Calculations on ScCoPdIn (space group F-43m, cubic) with HSE06 yield a minimum optical phonon frequency ω$_{min}$ at the Γ point (imaginary modes negative) of 132.0 cm^-1.

Calculations on Pt$_2$CuIn (space group Fm-3m, cubic) with HSE06 yield a minimum optical phonon frequency ω$_{min}$ at the Γ point (imaginary modes negative) of 91.92 cm^-1.

Calculations on SiO2 (space group C2221) (at 2 GPa) with r2SCAN yield a bulk elastic modulus of 30 GPa. In experiments on SiO2 (amorphous, fused quartz) at ambient pressure, the bulk modulus is 36.5 GPa.

Calculations on TaTiRh$_4$Al$_6$ (space group I4/mmm, tetragonal) with PBEsol yield a density of states within about 0.4 eV of the Fermi energy of 0.354 states/eV per atom, a polycrystalline shear modulus in the Voigt-Reuss-Hill approximation of 97.26 GPa, a VRH Young's modulus of 247.3 GPa, a maximum phonon frequency at Γ (simulation cell) of 397.8 cm^-1, a mixing enthalpy with respect to P4/mmm TiRh$_2$Al$_3$ and P4/mmm TaRh$_2$Al$_3$ of -8.962 meV per atom and a Hill-averaged Poisson ratio of 0.271.